First-principles data

r2SCAN gives MoWO<sub>4</sub> (Cmmm, orthorhombic) a ΔH<sub>f</sub> of -2.04 eV/atom. r2SCAN predicts that PtTaTe<sub>4</sub> (P2/m, monoclinic) (remark: doubtful: it includes the strain energy of another functional's geometry) has a ΔH<sub>f</sub> of -0.27 eV/atom.